Computed values

At the B3LYP-D4/C-PCM level, aqueous-phase acidic hydrolysis of the silicon–nitrogen bond by H3O⁺ in silicon nitride modeled as the Si(NH2)2F-NHSiH3 cluster (3 additional explicit H₂O, etchant at 1 mol L⁻¹, associative reaction path) (remark: this method missed its lab check; probably overstates the barrier, as another protonated group would leave first; ωB97M-V's Si-N barriers are far below those from measured etch rates) shows a Gibbs energy rise at 25 °C (between the two points that set ωB97M-V's barrier) of 38.2 kJ/mol.